First-principles data

According to r²SCAN+rVV10, the etch step (*O)3SiF + Cl2(g) → (*O)2SiClF + *OCl (Cl2 breaking the Si-O back bond) on amorphous SiO2 surface with a coverage of 4.1 OH/nm² (Si site with initial bond lengths Si-F 1.59 Å and Si-O 1.60, 1.63, 1.63 Å, breaking the 1.63 Å bond, 1.45 nm² cell) (remark: its electronic state is in doubt; one patch of a glass that a learned potential made; one site of one small amorphous model; the reference surface relaxed to a lower form; the surface is metastable, as it has a lower form; so low a frequency is only rough) has a lower-bound value of the transition structure's imaginary frequency of 70 1/cm.

At the transition-state theory on HSE06-D3(BJ)//r²SCAN+rVV10 level, the reaction SiH2Cl* → SiHCl* + H* (decomposition of an adsorbed fragment; the group's H moves to a surface Si atom that is three or more bonds from its site, and its Si atom bonds to a surface Si atom that is two bonds from its site) at the two atoms of one dimer (Si-SiH2Cl and Si-Cl) on otherwise clean Si(001)-2×1, with one P atom just under the site (2.36 nm² cell) (remark: r2SCAN+rVV10 missed its lab check on barriers; a bare dimer is flat rather than buckled in some state; a spin crossing wasn't calculated; its electronic state is in doubt; the reference surface relaxed to a lower form) shows a log10[k(400 °C)/s⁻¹] of 5.7 and a log10[k(600 °C)/s⁻¹] of 7.4.

According to r²SCAN+rVV10, the etch step (*Si)2(*SiH)Si(NH2) + H2O(g) + H2O(g) → (*Si)2Si(NH2)(OH) + *SiH2 + H2O(g) (H2O breaking the Si-Si dimer bond, with a second H2O as the proton's relay) on Si(100)-(2×1) saturated with coadsorbed NH2 and H (one of each per dimer, NH2 in a same-side arrangement along the row) (1.18 nm² slab model) has a zero-point correction ΔE_ZPE to the adsorption energy of the co-adsorbed reactant pair of 0.17 eV and a ZPVE term in ΔEr (sep. reactants → sep. products) of 0.03 eV.

According to rev-vdW-DF2//r²SCAN+rVV10, initially bare rutile SnO2(110), after replacing 2.3 O per nm² by 2 Br each (1.29 nm² cell) (remark: sensitive to the slab's thickness) has a modification-induced vacuum level shift, measured against the potential deep inside the slab of 0.03 eV.

At the GGA-PBEsol level, interstitial C in beta-Si3N4 [P63/m] (charge -2) shows a shortest C–N interatomic distance of 1.49 Å, a spring constant for stretching between carbon and the closest nitrogen atom of 17.4 eV/Å², a carbon–silicon distance for the 2 closest silicon neighbors of 1.81 Å, a C–Si bond-stretching force constant (2 nearest Si neighbours) of 17.0 eV/Å², a C–Si distance (3rd nearest Si atom) of 1.84 Å and a k_stretch(C–Si) for the 3rd nearest Si of 14.3 eV/Å².

According to r²SCAN, orthorhombic MgZnO2 (Pmc2₁) doped with Hf at 3.12% of the Mg sites, i.e. 6.6×10²⁰ Hf per cm³ (chemically ordered alloy, periodic neutral impurities, r2SCAN lattice of the undoped host, spin-orbit coupling neglected) (remark: not checked against measurements) has a band velocity at EF normalised to the undoped value after correction for band folding by the dopant array of 1, a Fermi-surface spectral weight of the unfolded band of 96 %, a Hf character of the band at the Fermi surface of 1.0 % and a contribution of the replaced host atom to the band at the Fermi surface before doping of 0.3 %.

According to detailed balance with unit sticking on rev-vdW-DF2, POF3 adsorbed on Pt(111) (remark: this method missed its lab check on binding energies) has a base-10 logarithm of the desorption rate constant in s⁻¹ at 200 °C of 12.8, a base-10 logarithm of the desorption rate constant in s⁻¹ at 300 °C of 13.1 and a base-10 logarithm of the desorption rate constant in s⁻¹ at 400 °C of 13.3.

At the harmonic transition-state theory on r²SCAN+rVV10//rev-vdW-DF2 level, the reaction CH3CH(CH3)OH* → CH3CH(CH3)O* + H* on Ir(111) precovered with 2.9 PF3 per nm² (1.03 nm² cell) (remark: the same calculation in rev-vdW-DF2 missed its lab check on clean surfaces' barriers; may be too fast, as any rise to the separated fragments isn't counted) shows a log₁₀ of the forward rate constant kf (s⁻¹) at 200 °C of 6.0, a log₁₀ of the forward rate constant kf (s⁻¹) at 300 °C of 7.1 and a log₁₀ of the forward rate constant kf (s⁻¹) at 400 °C of 7.9.

According to r²SCAN+rVV10, a rearranged form of bare C54-TiSi2(001), after adsorbing 15.3 F per nm² (1.57 nm² cell) (remark: a rebuilt layer, which a real surface needn't reach) has a mean net atomic charge (Bader) before modification, surface Ti that gains 3 added F neighbors of 1.25 e, a post-modification mean Bader charge of surface Ti bound to 3 added F of 1.47 e, a mean bond distance ⟨r⟩ before surface treatment for the surviving backbonds to Si and Ti of a surface Ti atom to which the treatment attaches 3 F of 2.632 Å and a ⟨d⟩ after modification (intact back bonds to Si and Ti, surface Ti with 3 added F) of 2.603 Å.

At the optB88-vdW//rev-vdW-DF2 level, Al(C2H5)Br2 adsorbed on Al-terminated D023-ZrAl3(110) (remark: the same calculation in rev-vdW-DF2 missed its lab check on binding energies) shows an adsorption free energy in the harmonic approximation at 200 °C and 10 Pa of -0.71 eV, an adsorption free energy in the harmonic approximation at 300 °C and 10 Pa of -0.44 eV and an adsorption free energy in the harmonic approximation at 400 °C and 10 Pa of -0.16 eV.

At the rev-vdW-DF2 level, the reaction SiH2Cl2* → SiH2Cl* + Cl* on Ni-terminated δ-Ni2Si(100) (axes b < a < c) precovered with 2.9 CH2CHCH2 per nm² (1.05 nm² cell) (remark: not checked against measurements; the layer rearranges into a higher form than its reference, and a lower one may exist) shows an energy change of the surface reaction, each species adsorbed on its own of -0.19 eV.

According to transition-state theory with Eckart tunneling on CCSD(T)//ωB97X-D3(BJ), the gas-phase protolysis AlH2(CH3) + H2 → AlH3 + CH4 (remark: the same calculation in ωB97M-V missed its lab check on rates) has a log10 k at 100 °C (high-pressure limit, k in cm³ molecule⁻¹ s⁻¹) of -28.2, a log10 k at 200 °C (high-pressure limit, k in cm³ molecule⁻¹ s⁻¹) of -25.0, a log10 k at 300 °C (high-pressure limit, k in cm³ molecule⁻¹ s⁻¹) of -22.8 and a log10 k at 400 °C (high-pressure limit, k in cm³ molecule⁻¹ s⁻¹) of -21.2.

At the LAK on r²SCAN geometries level, a Zn atom (bonded to 3 O and 1 H; to 4 O without the defect; 1.97 Å from the defect) at an O vacancy holding one H (charge +1; as H on metal; the missing O was bonded to 4 Zn; nearest metals Zn at 1.9 Å, Zn at 2.0 Å, Zn at 2.0 Å, Zn at 2.6 Å and In at 3.0 Å) in a-In-Zn-O (cation ratio In:Zn = 1:5) (remark: such values missed their lab check; a learned potential made the glass) shows a nuclear quadrupole coupling constant C_Q of ⁶⁷Zn of 35.7 MHz.

According to rev-vdW-DF2, TiI4* + SiCl3* -> TiI3* + SiCl3I* on Si/Ti-terminated Ti5Si3 (0001) (remark: this method missed its lab check; the program warned about an electronic state; the barrier may be too low, as DFT didn't follow the whole path) has an ETS − EIS, with the reactants adsorbed separately as the initial state of 1.58 eV.

According to transition-state theory on r²SCAN+rVV10, a single Pb atom adsorbed on graphene (remark: this method missed its lab check on barriers; only a scale, as the barrier is under 3 kT) has a hopping rate per path in the easiest direction at 25 °C of 1.8e+11 s⁻¹, a hopping rate per path in the easiest direction at 100 °C of 2e+11 s⁻¹, a hopping rate per path in the easiest direction at 250 °C of 2.2e+11 s⁻¹ and a hopping rate per path in the easiest direction at 400 °C of 2.3e+11 s⁻¹.

According to LDA on r²SCAN+rVV10 geometries, the TiC/Zn0.67Mg0.33O/TiC stack in short circuit ((0001)-oriented wurtzite film, C-terminated (111) electrodes) (monodomain ordered-alloy slab of 8 cation planes, minority cations forming zigzag chains, NaCl-structure TiC strained to be commensurate with the slab) (remark: not checked against measurements; the electrode is strained by up to 6.1%; an electrode reconstructed; an interface reacted; a band edge may be pinned at the Fermi level) has an out-of-plane electric field Ez inside the film (negative if antiparallel to P) of -5.9 MV/cm.

According to r²SCAN, an O atom (bonded to 2 In and 2 Zn; 3.89 Å from the defect) at an O vacancy holding two H (charge +2; as one H on metal and a hydroxyl; the missing O was bonded to 1 In and 3 Zn; nearest metals Zn at 1.7 Å, In at 1.9 Å, Zn at 2.2 Å, Zn at 2.7 Å and In at 3.3 Å) in amorphous In-Zn oxide (In:Zn = 1:2) (remark: such values missed their lab check; a learned potential made the glass) has a ¹⁷O C_Q of -3.08 MHz and a quadrupolar asymmetry parameter ηQ of 0.46.

According to CCSD(T)//ωB97X-D3(BJ), gaseous RhH(chd) (name: (1,3-cyclohexadiene)hydridorhodium) (remark: not checked against measurements) has a vertical ionization energy of 7.55 eV, an adiabatic ionization potential with rearrangement of the cation of 6.72 eV, an EA (vertical) of 0.46 eV, an AEA of 0.79 eV and a vertical photodetachment energy of the anion of 0.92 eV.

According to r²SCAN-D4/SMD//B3LYP-D4 with no outer waters and a literature proton hydration energy, [Ba(C2H7O7P2)(H2O)6]⁺ + H2O ⇌ [Ba(C2H6O7P2)(H2O)7] + H⁺ (aq) (ligand, in any protonation state: 1-hydroxyethane-1,1-diphosphonate) (remark: the same calculation in ωB97M-V/SMD missed its lab check; the method's mean absolute error on like measurements is 4.0 log units) has a pK_a at 25 °C of 2.4.

According to r²SCAN, Zn2SnO4 (P4122), with 12.5% of Zn replaced by Zr (3.1 × 10^21 cm^-3) (periodically repeated neutral dopants, site with 4 O neighbors and point symmetry 1, r2SCAN lattice constants of the pristine host, no SOC) (remark: not checked against measurements; the host is distorted throughout the cell; another form is close in energy, and other methods may prefer it) has a doped-to-undoped conduction band velocity ratio at the filling level for one electron per dopant, corrected for supercell band folding of 0.96, an unfolded conduction band (CB) weight at the Fermi level for an electron density equal to the dopant density of 53 %, a proportion of conduction-band wavefunction weight on Zr sites at EF assuming one electron per dopant of 14 % and a contribution of the replaced host atom to the conduction band before doping, at the Fermi level for one electron per dopant of 3.3 %.

According to binary-encounter-Bethe (BEB) theory on Hartree-Fock orbitals with an ωB97M-V threshold, gaseous BCl2(dmae) (name: dichloro(2-dimethylaminoethoxy)borane) (remark: this method missed its lab check) has a peak electron-impact total ionization cross section (TICS) of 20.9 Å².

At the DD-r²SCAN level, the Ga-C pair (Ga_In–C_O) in cubic In2O3 (ground-state configuration in each charge state) (remark: the supercell may bias an open shell's anisotropy; not checked against measurements) shows a minimum eigenvalue of the elastic dipole tensor P(q = +3), electron chemical potential at the VBM (positive for a defect that expands the host) of 8.2 eV, a middle of the three eigenvalues of the elastic dipole P, charge state q = +3, Fermi level pinned at the VBM, P > 0 for expansion of 13.4 eV and a largest principal value of the elastic dipole tensor in charge state +3 with the Fermi level at the VBM (positive for lattice expansion) of 23.0 eV.

According to RPBE on r²SCAN geometries, a substitutional Mg impurity at the vanadium site in V2AlC [P63/mmc] (remark: not checked against measurements) has a heat of solution of magnesium (references: bulk Mg and bulk V) of 2.08 eV.

According to HSE, a vacancy on the Ge sublattice in tetragonal GeO2 (overall spin moment 1 μB when the defect charge is -3, 0 μB when it is -4) has a mass-weighted atomic displacement between the relaxed -3 and -4 charge states of 2.33 amu^½ Å and a ΔR_max between charge states -3 and -4 of 0.17 Å.